Relaxed structures from a DFT study of Ga on Si's site near the interface of SiO2 on Si3N4

They can include metastable forms and reference structures, such as a clean host or a free molecule. Learned potentials proposed many of the starting structures, and made any amorphous part.

A periodic cell (GaH11N81O75Si96, net moment 1 μB), relaxed in r2SCAN:
264
Lattice="11.3 0 0 0 11.3 0 0.0291 0.0511 25.4063" pbc="T T T"
O 8.441 8.868 0.004
O 6.332 10.166 0.142
Si 6.894 8.641 0.241
N 1.854 6.566 0.342
Si 3.219 9.763 0.3
O 10.525 10.608 0.318
O 9.025 5.888 0.375
N 10.73 7.896 0.435
Si 9.658 2.229 0.668
O 4.979 5.964 0.762
N 4.227 8.417 0.799
O 11.097 2.933 0.934
N 1.681 9.322 0.881
Si 1.162 1.982 1.036
Si 6.084 4.825 1.053
N 3.79 11.171 1.095
N 8.321 3.074 1.243
Si 3.478 3.805 1.205
Si 5.517 10.922 1.276
Si 10.052 6.621 1.383
N 6.265 1.054 1.61
O 2.551 2.527 1.649
N 5.084 3.536 1.73
N 6.656 7.988 1.845
N 9.276 0.859 1.866
Si 1.587 6.155 1.907
Si 10.641 11.115 1.877
Si 7.778 1.591 2.05
N 11.248 5.533 1.984
N 0.669 0.891 2.245
N 2.746 4.949 2.274
N 7.116 5.284 2.401
Si 5.048 8.434 2.355
Si 1.329 9.205 2.568
Si 5.521 2.186 2.707
Si 8.046 3.89 2.721
N 5.224 10.069 2.81
Si 7.422 6.913 2.912
N 9.173 7.076 2.921
H 10.292 9.041 2.914
N 10.995 9.772 2.87
Si 3.775 11.033 2.881
N 1.513 7.559 3.068
N 7.098 2.564 3.387
Si 11.015 4.64 3.414
H 3.704 6.849 3.447
N 2.401 10.2 3.516
N 4.32 1.278 3.634
N 0.899 3.451 3.743
N 9.491 3.905 3.68
N 4.457 7.481 3.684
H 9.714 1.489 3.826
Si 0.715 1.723 3.829
Si 2.428 4.25 3.788
N 10.463 1.363 4.491
Si 9.719 6.75 4.544
N 11.204 6.004 4.648
N 6.891 7.23 4.602
N 2.465 5.675 4.693
Si 1.394 6.93 4.689
N 1.956 1.159 4.92
N 3.453 3.527 4.971
Si 3.533 1.868 5.094
Si 1.904 10.727 5.089
H 7.402 2.407 5.178
Si 5.27 7.163 5.157
N 8.569 5.521 5.29
Si 9.066 3.886 5.372
N 0.341 10.407 5.676
Si 10.3 0.314 5.772
N 8.048 2.662 5.94
Si 3.318 4.977 5.935
N 9.291 7.791 5.867
N 4.881 5.652 6.037
Si 7.836 6.844 5.992
H 10.932 4.893 6.25
N 1.886 7.703 6.19
N 3.086 10.152 6.239
N 8.931 10.691 6.273
H 5.562 10.676 6.432
N 5.102 8.267 6.532
N 10.218 4.242 6.58
N 4.184 1.542 6.684
Si 3.381 8.527 6.771
Si 9.319 9.105 6.91
Si 4.289 11.141 6.972
N 10.752 0.867 7.301
N 2.284 5.174 7.351
N 7.019 6.553 7.44
Si 0.381 10.653 7.375
Si 7.461 2.483 7.542
Si 5.798 5.267 7.454
N 6.069 3.543 7.654
Si 1.848 6.806 7.718
N 7.715 9.167 7.755
Si 7.992 10.907 7.754
N 6.803 0.873 7.923
Si 6.341 8.146 7.866
N 10.775 9.307 7.958
Si 4.669 2.552 8.086
N 1.643 0.227 8.156
N 0.571 3.187 8.237
Si 10.242 3.814 8.233
N 3.192 7.695 8.306
Si 0.536 1.509 8.403
N 8.927 2.734 8.491
Si 1.962 4.083 8.618
N 4.224 10.851 8.703
N 3.253 3.086 8.879
N 4.904 5.541 8.867
N 0.606 6.969 8.927
Si 5.667 0.38 9.246
N 8.893 11.19 9.192
Si 0.256 8.62 9.303
Si 4.301 7.023 9.447
Si 2.605 10.977 9.445
N 10.207 4.91 9.54
N 5.623 8.155 9.471
Si 9.409 1.491 9.597
H 5.274 4.986 9.633
N 5.097 1.872 9.712
N 1.706 9.554 9.872
N 11.1 1.318 9.971
H 9.347 4.912 10.07
N 1.697 4.831 10.156
Si 0.249 5.764 10.188
N 6.479 10.656 10.297
Si 3.567 2.306 10.426
N 2.418 1 10.681
Si 8.062 11.194 10.684
N 10.903 8.697 10.886
Si 5.869 9.151 10.853
N 8.442 1.6 10.988
N 3.849 6.505 11.035
H 8.79 7.068 11.029
Si 0.65 0.883 11.386
Si 2.916 5.028 11.353
Si 1.173 9.226 11.472
N 3.662 3.486 11.716
N 11.158 6.262 11.823
Si 9.965 7.557 11.764
O 7.047 8.754 11.933
N 4.464 9.188 11.912
N 8.706 10.773 12.241
Si 3.759 7.65 12.323
N 0.94 10.691 12.278
N 2.027 8.02 12.401
Si 9.079 1.19 12.507
N 10.782 1.619 12.606
O 2.213 5.417 12.777
O 5.595 4.747 12.943
Si 1.138 6.62 12.935
Si 7.439 9.949 13.014
N 6.087 11.075 13.034
Si 4.516 3.546 13.272
N 9.607 8.168 13.322
Si 4.607 10.258 13.322
H 10.192 8.97 13.539
O 3.254 11.137 13.525
O 5.398 2.247 13.597
O 8.034 1.653 13.684
N 4.646 7.062 13.756
Si 1.692 10.756 13.809
Si 6 5.969 13.929
O 7.45 6.756 13.9
Si 6.501 1.154 13.969
Si 0.11 1.904 14.153
O 1.192 3.094 14.209
O 0.817 6.884 14.512
Si 8.411 7.943 14.533
O 0.904 0.573 14.63
O 3.593 3.746 14.634
O 1.501 9.427 14.677
N 7.568 9.448 14.66
N 4.843 9.555 14.9
O 10.251 2.194 15.217
O 6.177 5.167 15.338
Si 4.507 7.928 15.252
O 6.386 0.535 15.479
Si 2.241 3.291 15.451
Si 1.512 8.022 15.464
Si 6.279 10.194 15.647
O 3.035 7.632 15.829
O 9.126 7.757 15.965
O 2.408 1.863 16.259
O 5.624 7.408 16.333
O 1.529 4.364 16.489
Si 6.317 5.975 16.734
Si 10.231 1.991 16.82
O 10.496 5.773 16.84
O 0.794 8.23 16.883
O 8.726 1.573 17.157
Si 9.303 6.782 17.247
O 6.142 9.954 17.25
O 0.066 0.94 17.264
O 7.817 6.105 17.335
Si 1.674 0.878 17.39
Si 0.21 4.662 17.444
O 1.959 10.554 17.49
O 10.595 3.349 17.58
O 5.453 5.153 17.78
Si 1.206 9.231 18.113
O 4.645 2.789 18.346
Si 7.942 1.798 18.546
O 7.236 3.258 18.596
Si 5.814 10.765 18.629
O 6.81 0.701 18.695
O 9.67 7.5 18.664
O 11.083 9.699 18.737
O 4.357 0.156 18.762
O 2.238 1.557 18.75
Si 5.752 3.906 18.755
O 0.571 5.113 18.937
Si 3.809 1.642 19.138
O 2.066 8.347 19.193
Si 9.973 8.841 19.554
O 9.021 1.495 19.698
O 8.547 9.564 19.76
O 6.017 9.818 19.931
O 5.649 4.566 20.215
O 3.813 6.545 20.292
Si 0.73 4.942 20.545
Si 2.475 7.456 20.518
O 3.941 2.116 20.673
O 1.855 3.792 20.708
Si 7.358 9.814 20.852
O 1.294 6.417 20.989
O 10.603 8.745 21.058
Si 8.92 0.984 21.234
Si 4.803 5.574 21.161
O 10.654 4.473 21.32
Si 3.106 3.196 21.547
O 7.626 11.304 21.483
O 10.196 0.055 21.572
O 2.834 8.506 21.703
O 8.87 2.4 22.024
O 5.845 6.463 21.994
O 7.282 8.668 21.993
O 3.942 4.507 22.052
Si 10.823 9.977 22.13
O 1.094 10.313 22.365
Si 10.03 3.464 22.479
O 2.583 2.321 22.772
O 11.19 2.444 22.945
Si 6.842 7.366 22.886
Si 2.167 9.251 22.963
O 8.138 6.458 23.282
O 10.093 9.492 23.489
Si 1.31 2.771 23.649
O 9.342 4.256 23.732
O 1.221 4.393 23.724
O 1.227 8.217 23.788
O 3.765 6.737 23.868
O 3.206 9.877 24.057
Si 8.356 5.331 24.44
Ga 2.52 5.48 24.368
N 6.175 7.79 24.406
H 9.56 1.73 24.732
O 1.429 1.712 24.895
O 6.927 4.769 25.022
O 3.462 4.072 25.057
Si 4.698 7.208 25.08
Si 9.975 9.286 25.079
Si 1.096 8.02 25.384

A periodic cell (GaH11N81O75Si96, charge -1), relaxed in r2SCAN:
264
Lattice="11.3 0 0 0 11.3 0 0.0291 0.0511 25.4063" pbc="T T T"
O 6.324 10.18 0.133
Si 6.886 8.653 0.237
N 1.841 6.571 0.344
Si 3.218 9.771 0.298
O 10.52 10.619 0.321
O 9.031 5.9 0.358
N 10.724 7.904 0.428
Si 9.644 2.249 0.681
O 4.979 5.962 0.745
N 4.221 8.424 0.788
O 11.1 2.934 0.916
N 1.679 9.328 0.875
Si 1.164 1.986 1.029
Si 6.095 4.836 1.06
N 3.791 11.183 1.085
Si 3.478 3.814 1.203
N 8.323 3.107 1.276
Si 5.521 10.941 1.275
Si 10.038 6.634 1.391
N 6.274 1.07 1.614
O 2.556 2.53 1.635
N 5.084 3.547 1.723
N 9.267 0.874 1.845
N 6.643 7.996 1.826
Si 1.566 6.154 1.91
Si 10.628 11.134 1.888
N 11.233 5.529 1.983
Si 7.783 1.618 2.073
N 0.679 0.89 2.231
N 2.736 4.953 2.268
Si 5.042 8.446 2.349
N 7.111 5.308 2.405
Si 1.319 9.21 2.565
Si 5.521 2.2 2.709
Si 8.046 3.921 2.77
N 5.221 10.082 2.798
Si 7.408 6.944 2.93
N 9.165 7.113 2.892
H 10.286 9.053 2.935
N 10.99 9.78 2.862
Si 3.771 11.043 2.874
N 1.495 7.562 3.067
N 7.084 2.583 3.404
Si 11.006 4.628 3.422
H 3.632 6.918 3.447
N 2.4 10.202 3.509
N 4.317 1.287 3.627
N 0.903 3.441 3.728
N 9.508 3.867 3.708
N 4.419 7.508 3.669
Si 0.721 1.716 3.82
Si 2.421 4.251 3.785
H 9.72 1.825 4.047
N 10.48 1.313 4.465
Si 9.674 6.718 4.523
N 11.179 6 4.635
N 6.842 7.382 4.576
N 2.44 5.675 4.691
Si 1.36 6.924 4.691
N 1.964 1.156 4.912
N 3.455 3.533 4.965
Si 3.534 1.874 5.09
N 8.459 5.549 5.122
Si 5.254 7.217 5.135
Si 1.904 10.728 5.085
H 7.42 2.47 5.186
Si 9.053 4.009 5.425
N 0.339 10.414 5.669
Si 10.295 0.316 5.774
N 9.279 7.778 5.845
N 8.075 2.707 5.946
Si 3.316 4.989 5.925
Si 7.799 6.841 5.914
N 4.875 5.674 6.011
N 1.869 7.694 6.197
N 3.077 10.147 6.237
H 10.905 4.943 6.325
N 8.931 10.685 6.27
H 5.561 10.683 6.408
N 5.075 8.279 6.546
N 10.212 4.262 6.62
N 4.182 1.541 6.681
Si 3.363 8.523 6.781
Si 9.304 9.082 6.885
Si 4.288 11.136 6.958
N 10.746 0.851 7.316
N 2.289 5.164 7.352
Si 5.8 5.275 7.418
N 7.015 6.555 7.395
Si 0.372 10.639 7.371
Si 7.481 2.49 7.534
N 6.075 3.545 7.643
Si 1.839 6.79 7.72
N 7.707 9.164 7.747
Si 7.995 10.897 7.744
Si 6.337 8.137 7.841
N 6.812 0.87 7.915
N 10.771 9.289 7.95
Si 4.686 2.552 8.079
N 1.643 0.205 8.152
Si 10.269 3.789 8.22
N 0.604 3.153 8.275
N 3.174 7.687 8.316
Si 0.544 1.491 8.41
N 8.938 2.716 8.5
Si 1.974 4.064 8.618
N 4.231 10.844 8.692
N 4.912 5.541 8.843
N 3.28 3.09 8.885
N 0.597 6.95 8.934
Si 5.677 0.373 9.231
N 8.89 11.17 9.191
Si 0.251 8.603 9.294
Si 4.304 7.014 9.432
Si 2.612 10.962 9.434
N 5.625 8.147 9.46
Si 9.415 1.47 9.589
N 10.233 4.856 9.568
H 5.29 4.984 9.6
N 5.113 1.861 9.71
N 1.708 9.542 9.871
N 11.099 1.273 9.977
H 9.371 4.848 10.094
N 1.719 4.829 10.157
Si 0.255 5.737 10.19
N 6.478 10.65 10.299
Si 3.581 2.294 10.416
N 2.429 0.987 10.676
Si 8.063 11.181 10.677
Si 5.873 9.139 10.837
N 10.909 8.683 10.887
N 8.447 1.583 10.988
N 3.871 6.493 11.032
H 8.799 7.046 11.037
Si 2.934 5.019 11.347
Si 0.661 0.863 11.377
Si 1.179 9.211 11.465
N 3.675 3.473 11.717
N 11.17 6.246 11.831
Si 9.978 7.538 11.763
O 7.046 8.739 11.929
N 4.471 9.178 11.909
N 8.711 10.755 12.237
Si 3.769 7.639 12.314
N 0.95 10.675 12.281
N 2.039 8.009 12.402
Si 9.089 1.17 12.499
N 10.79 1.598 12.608
O 2.236 5.408 12.778
O 5.611 4.734 12.944
Si 1.154 6.607 12.931
Si 7.441 9.936 13.003
N 6.093 11.064 13.036
Si 4.527 3.534 13.265
N 9.619 8.156 13.322
Si 4.612 10.247 13.313
H 10.19 8.972 13.522
O 3.264 11.131 13.529
O 5.412 2.24 13.604
O 8.049 1.634 13.686
N 4.66 7.052 13.754
Si 1.701 10.744 13.806
Si 6.011 5.96 13.925
O 7.464 6.743 13.903
Si 6.513 1.143 13.966
Si 0.121 1.89 14.147
O 1.205 3.079 14.202
O 0.834 6.87 14.512
Si 8.421 7.936 14.527
O 0.915 0.56 14.634
O 3.606 3.736 14.633
O 1.518 9.419 14.681
N 7.574 9.437 14.653
N 4.848 9.547 14.896
O 10.269 2.193 15.217
Si 4.518 7.919 15.246
O 6.188 5.16 15.338
Si 2.251 3.283 15.441
O 6.396 0.526 15.478
Si 1.526 8.01 15.46
Si 6.286 10.184 15.637
O 3.049 7.62 15.832
O 9.13 7.754 15.966
O 2.417 1.858 16.258
O 5.635 7.404 16.332
O 1.536 4.357 16.481
Si 6.327 5.971 16.73
Si 10.242 1.99 16.817
O 10.502 5.767 16.835
O 0.807 8.22 16.88
O 8.735 1.578 17.149
Si 9.311 6.778 17.245
O 6.149 9.947 17.243
O 0.073 0.936 17.267
O 7.826 6.098 17.337
Si 1.682 0.873 17.386
Si 0.221 4.659 17.438
O 1.965 10.549 17.487
O 10.607 3.345 17.582
O 5.461 5.151 17.777
Si 1.213 9.223 18.108
O 4.652 2.789 18.342
Si 7.95 1.797 18.539
O 7.242 3.256 18.593
Si 5.823 10.762 18.618
O 6.819 0.7 18.681
O 2.245 1.552 18.747
O 9.678 7.494 18.663
O 11.09 9.691 18.731
O 4.367 0.156 18.753
Si 5.759 3.906 18.753
O 0.585 5.116 18.928
Si 3.817 1.641 19.134
O 2.075 8.345 19.19
Si 9.979 8.837 19.553
O 9.03 1.491 19.688
O 8.553 9.562 19.749
O 6.025 9.82 19.923
O 5.659 4.569 20.21
O 3.815 6.541 20.286
Si 0.739 4.941 20.538
Si 2.482 7.455 20.518
O 3.95 2.114 20.668
O 1.869 3.796 20.691
Si 7.366 9.814 20.846
O 1.297 6.419 20.982
O 10.605 8.745 21.057
Si 8.931 0.985 21.228
Si 4.809 5.576 21.159
O 10.661 4.47 21.303
Si 3.112 3.196 21.543
O 7.635 11.307 21.47
O 10.205 0.053 21.559
O 2.84 8.506 21.7
O 8.878 2.403 22.009
O 3.954 4.503 22.044
O 5.847 6.474 21.983
O 7.288 8.67 21.982
Si 10.829 9.978 22.132
O 1.102 10.311 22.35
Si 10.035 3.47 22.474
O 2.581 2.319 22.759
O 11.196 2.45 22.935
Si 6.841 7.373 22.887
Si 2.172 9.251 22.964
O 8.134 6.462 23.272
O 10.101 9.505 23.489
Si 1.315 2.78 23.645
O 9.341 4.271 23.71
O 1.23 4.403 23.69
O 1.229 8.219 23.784
O 3.76 6.741 23.862
O 3.206 9.887 24.05
Si 8.356 5.339 24.439
Ga 2.511 5.491 24.379
N 6.166 7.804 24.394
H 9.526 1.784 24.731
O 1.437 1.72 24.884
O 6.93 4.774 25.017
O 3.447 4.075 25.051
Si 4.695 7.214 25.077
Si 9.972 9.299 25.086
Si 1.088 8.028 25.385
O 8.46 8.93 25.38

A periodic cell (GaH11N81O75Si96, charge -1), relaxed in HSE06:
264
Lattice="11.3 0 0 0 11.3 0 0.0291 0.0511 25.4063" pbc="T T T"
Si 1.057 7.98 0.001
O 6.324 10.179 0.144
Si 6.882 8.653 0.247
Si 3.221 9.766 0.309
O 10.51 10.618 0.338
O 9.043 5.9 0.358
N 1.835 6.575 0.366
N 10.722 7.91 0.451
Si 9.649 2.251 0.706
O 4.987 5.956 0.752
N 4.228 8.424 0.798
O 11.099 2.94 0.944
N 1.683 9.329 0.891
Si 1.163 2 1.047
Si 6.102 4.83 1.069
N 3.794 11.177 1.096
Si 3.48 3.82 1.221
N 8.321 3.105 1.294
Si 5.522 10.935 1.288
Si 10.037 6.633 1.402
N 6.277 1.063 1.631
O 2.554 2.539 1.659
N 5.087 3.545 1.733
N 6.641 7.992 1.835
N 9.271 0.881 1.86
Si 1.562 6.16 1.932
Si 10.63 11.14 1.9
N 11.23 5.534 2.003
Si 7.784 1.618 2.087
N 0.682 0.893 2.239
N 2.733 4.957 2.281
N 7.113 5.306 2.413
Si 5.044 8.446 2.359
Si 1.319 9.215 2.578
Si 5.522 2.196 2.716
Si 8.043 3.92 2.785
N 5.218 10.081 2.809
Si 7.405 6.939 2.938
N 9.161 7.112 2.897
H 10.29 9.059 2.941
N 10.993 9.786 2.874
Si 3.771 11.043 2.883
N 1.49 7.567 3.083
N 7.083 2.58 3.414
Si 11.003 4.634 3.44
H 3.627 6.922 3.453
N 2.4 10.206 3.521
N 4.318 1.287 3.634
N 0.895 3.441 3.737
N 9.504 3.87 3.724
N 4.415 7.509 3.676
Si 0.72 1.716 3.826
Si 2.412 4.247 3.791
H 9.73 1.858 4.075
N 10.48 1.315 4.47
Si 9.665 6.718 4.526
N 11.173 6.004 4.648
N 6.834 7.382 4.575
N 2.431 5.671 4.695
Si 1.356 6.923 4.701
N 1.965 1.157 4.914
N 3.446 3.534 4.971
Si 3.533 1.874 5.093
N 8.449 5.556 5.121
Si 5.249 7.214 5.139
Si 1.901 10.733 5.095
H 7.423 2.476 5.187
Si 9.046 4.019 5.437
N 0.334 10.424 5.678
Si 10.293 0.32 5.779
N 9.268 7.782 5.842
Si 3.312 4.99 5.927
Si 7.79 6.85 5.912
N 8.069 2.716 5.952
N 4.869 5.674 6.01
N 1.874 7.69 6.202
N 3.069 10.147 6.248
H 10.879 4.973 6.337
N 8.93 10.688 6.272
H 5.553 10.675 6.428
N 5.069 8.279 6.545
N 10.196 4.285 6.635
N 4.18 1.541 6.683
Si 3.361 8.524 6.785
Si 9.298 9.087 6.882
Si 4.278 11.138 6.967
N 10.732 0.85 7.329
N 2.291 5.165 7.354
Si 5.794 5.278 7.415
N 7.005 6.559 7.39
Si 0.359 10.641 7.379
Si 7.476 2.495 7.538
N 6.069 3.548 7.645
Si 1.845 6.788 7.724
N 7.696 9.167 7.73
Si 7.985 10.898 7.739
Si 6.329 8.139 7.833
N 6.803 0.875 7.914
N 10.763 9.285 7.948
N 1.635 0.209 8.145
Si 4.685 2.55 8.078
Si 10.265 3.794 8.228
N 0.598 3.156 8.275
N 3.175 7.69 8.319
Si 0.539 1.495 8.412
N 8.934 2.72 8.501
Si 1.971 4.066 8.616
N 4.219 10.85 8.698
N 4.912 5.543 8.84
N 3.277 3.09 8.88
N 0.6 6.951 8.93
Si 5.669 0.375 9.227
N 8.881 11.163 9.182
Si 0.25 8.601 9.288
Si 4.308 7.016 9.428
Si 2.6 10.97 9.428
N 5.626 8.148 9.453
Si 9.416 1.459 9.569
N 10.234 4.862 9.573
H 5.292 4.986 9.595
N 5.102 1.862 9.705
N 1.7 9.547 9.86
N 11.094 1.268 9.971
H 9.383 4.839 10.114
N 1.722 4.835 10.152
Si 0.26 5.742 10.187
N 6.472 10.653 10.293
Si 3.571 2.295 10.408
N 2.415 0.993 10.667
Si 8.057 11.183 10.669
Si 5.88 9.138 10.829
N 10.914 8.675 10.883
N 8.451 1.578 10.971
N 3.878 6.489 11.025
H 8.809 7.033 11.03
Si 2.938 5.02 11.338
Si 0.658 0.857 11.367
Si 1.181 9.208 11.454
N 3.669 3.471 11.71
N 11.18 6.248 11.828
Si 9.983 7.532 11.758
O 7.062 8.742 11.909
N 4.487 9.162 11.904
N 8.713 10.759 12.226
Si 3.776 7.63 12.307
N 0.954 10.671 12.266
N 2.05 8.013 12.39
Si 9.089 1.171 12.482
N 10.795 1.59 12.595
O 2.245 5.416 12.769
Si 1.164 6.614 12.922
O 5.596 4.724 12.953
Si 7.451 9.931 12.991
N 6.1 11.054 13.024
Si 4.514 3.522 13.261
N 9.611 8.153 13.311
Si 4.626 10.23 13.302
H 10.182 8.964 13.519
O 3.277 11.107 13.503
O 5.401 2.227 13.59
O 8.039 1.644 13.654
N 4.661 7.048 13.75
Si 1.715 10.739 13.784
Si 6.514 1.139 13.943
Si 6.006 5.952 13.924
O 7.455 6.738 13.893
Si 0.116 1.873 14.14
O 1.155 3.097 14.237
O 0.846 6.883 14.5
Si 8.414 7.928 14.516
O 0.956 0.571 14.607
O 3.582 3.709 14.62
N 7.578 9.432 14.64
O 1.517 9.424 14.669
N 4.86 9.54 14.885
O 10.24 2.103 15.2
Si 4.525 7.916 15.238
O 6.19 5.158 15.336
Si 2.231 3.285 15.449
O 6.407 0.524 15.455
Si 1.535 8.021 15.451
Si 6.294 10.187 15.621
O 3.055 7.632 15.82
O 9.118 7.742 15.954
O 2.397 1.869 16.273
O 5.635 7.396 16.326
O 1.545 4.375 16.487
Si 6.328 5.966 16.726
Si 10.236 1.968 16.804
O 10.507 5.785 16.847
O 0.825 8.233 16.873
O 8.737 1.567 17.171
Si 9.303 6.783 17.243
O 6.15 9.962 17.228
O 0.074 0.936 17.282
O 7.824 6.096 17.334
Si 1.68 0.876 17.4
Si 0.217 4.66 17.427
O 10.598 3.35 17.508
O 1.963 10.555 17.504
O 5.468 5.138 17.769
Si 1.219 9.223 18.114
O 4.657 2.789 18.365
Si 7.953 1.794 18.556
O 7.244 3.25 18.606
Si 5.829 10.762 18.612
O 6.824 0.695 18.688
O 9.658 7.504 18.66
O 11.094 9.673 18.739
O 4.377 0.158 18.757
O 2.255 1.548 18.756
Si 5.766 3.905 18.759
O 0.563 5.069 18.931
Si 3.824 1.637 19.147
O 2.082 8.345 19.192
Si 9.973 8.835 19.56
O 9.024 1.492 19.711
O 8.552 9.562 19.761
O 6.03 9.815 19.911
O 5.669 4.585 20.205
O 3.815 6.544 20.297
Si 0.734 4.926 20.538
Si 2.477 7.451 20.519
O 3.945 2.105 20.681
O 1.87 3.793 20.703
Si 7.359 9.811 20.848
O 1.289 6.41 20.954
O 10.591 8.744 21.065
Si 8.926 0.978 21.246
Si 4.813 5.577 21.16
O 10.661 4.46 21.311
O 7.628 11.3 21.478
O 10.194 0.045 21.581
Si 3.113 3.193 21.55
O 2.818 8.492 21.712
O 8.883 2.393 22.029
O 3.965 4.495 22.034
O 5.842 6.472 21.993
O 7.271 8.667 21.982
Si 10.82 9.969 22.147
O 1.092 10.297 22.36
Si 10.035 3.468 22.485
O 2.582 2.327 22.771
Si 6.834 7.373 22.893
O 11.199 2.46 22.954
Si 2.161 9.242 22.979
O 8.124 6.461 23.28
O 10.101 9.498 23.507
Si 1.319 2.795 23.657
O 9.335 4.276 23.709
O 1.239 4.413 23.697
O 1.223 8.218 23.807
O 3.758 6.739 23.888
O 3.196 9.88 24.062
Si 8.357 5.341 24.445
Ga 2.508 5.496 24.409
N 6.166 7.805 24.402
H 9.537 1.794 24.752
O 1.439 1.747 24.903
O 6.939 4.77 25.03
O 3.439 4.076 25.073
Si 4.701 7.211 25.091
Si 9.967 9.299 25.104
O 8.456 8.929 25.395
